HfCp2Cl2 adsorbed on Mo(110), with half a layer of O in threefold hollows (2×1), coverage 0.89 × 10¹⁴ cm⁻², molecular state by vdW-DF2 -> shortest Hf(adsorbate)-O(surface) bond length 2.21 Å
clean Ru(0001) surface, triisobutylaluminium adsorbed, slab cell with a surface area of 1.57 nm² by r2SCAN+rVV10 -> adsorption-induced change in cell dipole moment, positive with the positive end outward 0.87 e Å, adsorption-induced work function change -1.01 eV, ZPE correction to E_ads -0.14 eV, harmonic-limit adsorption entropy at 250 °C, 1 bar -234 J/(mol K)
Zn-substituted InAs (F-43m, 3.7% Zn occupancy on the In site, 6.6×10²⁰ cm⁻³), neutral dopant repeated periodically, cell clamped at the dopant-free r2SCAN+rVV10 lattice, SO coupling ignored by LAK on r2SCAN geometries (remark: the same calculation in HSE06 missed its lab check) -> calculated change in E_g on adding as many holes to the undoped host in jellium 0.006 eV, increase in the optical gap ΔE_g,opt (undoped host, equal hole density in jellium) 0.387 eV, optical mass of the pristine host at the same hole density with compensating jellium 0.497 m_e, unscreened plasma energy of the pristine host with as many holes and a uniform compensating background charge 1.35 eV
hydroxylated α-cristobalite SiO2(101) (single silanols, 4.9 OH/nm²), C atom (in C7H13HfN2; bonded to 3 H and N; one of 2 alike) of the adsorbed product of the step O-Hf(C5H5)(NMe2)2* + NH3 → O-Hf(C5H5)(NH2)(NMe2)* + HNMe2 (earlier: HfCp(NMe2)3 binds at O-H and loses NMe2 as HNMe2), θ = 0.61 nm⁻² by HSE06 ΔSCF on r2SCAN+rVV10 geometries (remark: its lab check passed, but had no case like this; the product may have lower forms) -> C 1s XPS binding energy referred to the vacuum level of the surface before adsorption and calibrated to a single measured peak 291.22 eV
Si(110), with one H on each top Si atom, PCl3 adsorbed, 1.25 nm² cell by r2SCAN+rVV10 -> adsorption-induced change in cell dipole moment, positive with the positive end outward -0.11 e Å, ZPE correction to E_ads 0.01 eV, harmonic-limit adsorption entropy at 250 °C, 1 bar -148 J/(mol K)
adlayer of Cp on Al-terminated γ-TiAl(110), lateral cell area: 1.83 nm² by r2SCAN+rVV10//rev-vdW-DF2 (remark: not checked against measurements; the surface itself rearranges; at best metastable in rev-vdW-DF2; a forced packing, past saturation; the slab's lower magnetic state isn't used) -> mean reaction energy per adsorbate for forming the adlayer from CH4(g) and H2(g), at 5.5 nm⁻² 7.01 eV
reduced-density amorphous InGaZnO4 (ρ = 5.53 g cm⁻³), O atom (neighbours Ga at 1.85 Å (which has 4 O), Zn at 1.87 Å (3 O), Ga at 2.13 Å (5 O), In at 2.28 Å (6 O)), undefected host, quenched structure no. 3, broadening width 1 eV, energies corrected to reproduce the experimental peak in ZnO by r2SCAN with a full core hole (remark: not checked against measurements; a learned potential made the glass) -> peak absorption cross section at the oxygen K edge (1st peak out of 2) 1.18 Mb, σ_abs at O K-edge peak 2 of 2 0.93 Mb
amorphous Si44N62H26 (a model of SiN:H at 20 at.% H concentration), one Ar atom, most favorable site in one cell, center to nearest glass atom 3.26 Å before insertion, shortest contact after insertion 3.26 Å for Ar–H by r2SCAN on r2SCAN+rVV10 geometries (remark: not checked against measurements; the glass is a bond-switching model) -> energy of solution from the gas phase (negative if energetically favourable) -0.10 eV
hexagonal La2O3 (space group P-3m1), La-site Al, μ_tot(q = 0) = 0 μB, μ_tot(q = -1) = 1 μB by DD-r2SCAN (remark: depends on the cell's size; from an extrapolated curve; such values missed their lab check) -> reorganization energy in charge state -1, from the optimized geometry of charge state 0 0.97 eV, Huang–Rhys factor for lattice relaxation after the charge-state change 0 → -1, evaluated in charge state -1 29
NH3_ads → NH2_ads + H_ads on silicon-terminated tetragonal MoSi2(112) by r2SCAN+rVV10//rev-vdW-DF2 (remark: not checked against measurements) -> ΔE_rxn (species adsorbed separately) -0.64 eV
dissociative electron ionisation of an isolated AsHF molecule giving neutral AsH, F⁺ and 2 outgoing electrons by ωB97M-V//ωB97X-D3(BJ) (remark: not checked against measurements) -> thermochemical threshold at 0 K 21.67 eV
bare monoclinic HfO2(001), ordered monolayer of the carboxylic acid C7H6O2 (R-COOH → RCOO* + H*, R = phenyl, H* on a surface anion), 2.53 molecules per nm², 2 per cell by BEEF-vdW on rev-vdW-DF2 geometries (remark: this kind of calculation missed its lab check; such changes were mostly too negative; includes a rearrangement of the surface) -> work function shift ΔΦ on coating (vacuum-level step, excluding band bending) -1.96 eV
amorphous Al2O3 with 7.2 OH per nm², H2O adsorbed on a full inhibitor layer of aniline (bound by aniline + OH* → C6H6N* + H2O; 4.5 per nm²), 1.11 nm² cell by transition-state theory on rev-vdW-DF2//r2SCAN+rVV10 (remark: r2SCAN+rVV10 missed its lab check on layers' densities and losses; one patch of a glass that a learned potential made; the slab has a lower form) -> Arrhenius activation energy E_a,des for desorption of the intact molecule, T = 250 °C 0.76 eV, log10 k_des (k_des in s⁻¹) for desorption of the intact molecule at 150 °C 7.8, log10 k_des (k_des in s⁻¹) for desorption of the intact molecule at 250 °C 9.6, log10 k_des (k_des in s⁻¹) for desorption of the intact molecule at 350 °C 10.7, log10 k_des (k_des in s⁻¹) for desorption of the intact molecule at 450 °C 11.6
O dangling bond (backed by one Ge) near the interface of GeO2 on Ge(001), 5.0 Å into the amorphous GeO2 from interface 2, total charge 0, reaction: O-H + H′2 → O-H′ + HH′ by HSE06 + transition-state theory with a kT/h prefactor (remark: one path at one site in one model; not checked against measurements) -> decadic logarithm of the forward rate constant in 1/s, corrected for zero-point energy, at 125 °C -23.0, decadic logarithm of the forward rate constant in 1/s, corrected for zero-point energy, at 400 °C -8.1, log10 k_r (s⁻¹, ZPE-corrected, T = 125 °C) -23.0, log10 k_r (s⁻¹, ZPE-corrected, T = 400 °C) -8.1
N-bound WF5 fragment from the reaction of WF6 with surface N-H (byproduct HF) on amorphous Si3N4 having 4.3 NH2 and 4.3 NH per nm², H2 adsorbed, slab cell with a surface area of 1.16 nm² by transition-state theory on rev-vdW-DF2//r2SCAN+rVV10 (remark: not checked against measurements; one patch of a glass that a learned potential made; the precursor's own reaction is doubtful; the slab has a lower form) -> log10 k_des (k_des in s⁻¹) for desorption of the intact molecule at 250 °C 13.0, log10 k_des (k_des in s⁻¹) for desorption of the intact molecule at 350 °C 13.0, log10 k_des (k_des in s⁻¹) for desorption of the intact molecule at 450 °C 12.9
gaseous MoO2I2, name: diiododioxomolybdenum by r2SCAN-D4//ωB97X-D3(BJ) (remark: not checked against measurements; probably a little low, as the bonds to iodine come out too short) -> vertical EA 2.07 eV, anion VDE 2.84 eV
the intermediate in the aqueous cleavage of the Si-O bond of Si(OH)2-O in the ring Si(OH)2O(SiH2O)3 (a cluster model of SiO2) by HF2⁻, 3 further explicit waters, etchant at 1 mol/L, associative path; at this point: adduct by ωB97M-V/SMD//B3LYP-D4 -> Si-O WBO (bond to leaving group) 0.64, partial charge on the central Si from IAO population analysis 1.90 e, IAO-derived partial atomic charge on the O being displaced -1.01 e, bond order (Wiberg) of the new Si–F linkage 0.44
dissociative electron ionisation of an isolated FCO molecule giving neutral CF, O⁺ and 2 outgoing electrons by PBE0-D3(BJ)//ωB97X-D3(BJ) (remark: not checked against measurements) -> thermochemical threshold at 0 K 20.81 eV
the reaction Si2* → 2 Si* on Si-terminated CoSi2(111) by rev-vdW-DF2 -> transition-state Si–Si bond length for the bond being broken 2.98 Å, rigid-slab imaginary frequency at the first-order saddle point, given as a positive number 84 1/cm, net Bader charge of the adsorbate at the transition state 0.43 e, change in forward activation energy on including zero-point energy -0.02 eV
*Ti(NH2)F3 + *H → *Ti(NH2)F2 + *HF on the mixed N/Ti-terminated TiN(100) surface by optB88-vdW//rev-vdW-DF2 (remark: the same calculation in rev-vdW-DF2 missed its lab check; freeing the products takes more than this barrier; a reactant or product has no intact minimum) -> energy barrier measured from the isolated adsorbed reactants 2.34 eV
Si2N• center near the Si3N4/Si(001) interface, depth in a-Si3N4 = 0.1 Å, relative to interface 2 by HISS (remark: one site in one model; the same calculation in HSE06 missed its lab check) -> effective Hubbard correlation energy U of the defect at charge 0 0.74 eV
amorphous mixed oxide of indium, gallium and zinc in the atomic proportions 4:2:3, Zn atom (bonded to 4 O at 1.92 to 2.06 Å), defect-free quenched configuration #3 by r2SCAN with semicore states (remark: such values missed their lab check; a learned potential made the glass) -> ⁶⁷Zn quadrupole coupling constant (C_Q) 19.8 MHz
4H-SiC, complex of C-site N and C-site P, 4H polytype, charge +1, spin 1/2, on the hexagonal site of C and the hexagonal site of C, about C1 symmetry, nucleus: Si with 2 C at 1.85 Å, 1 N at 1.88 Å and 1 P at 2.20 Å, with the most spin by DFT-HSE06 (remark: sensitive to the k-mesh; the isotropic part lacks core polarization) -> eigenvalue of A(²⁹Si) closest to zero -68.5 MHz, ²⁹Si A-tensor principal component of second-largest magnitude -68.9 MHz, ²⁹Si HF tensor principal value A_ii (largest in magnitude) -143 MHz
sigma-9 (114)[1-10] symmetric tilt grain boundary in bcc W containing F, 1 solute atom per 0.85 nm² by DFT-PBEsol (remark: only its sign in r2SCAN was checked against measurements) -> ΔW_sep per solute atom (Rice-Wang), solute at the most stable site of either fracture surface, negative for embrittlement -3.74 eV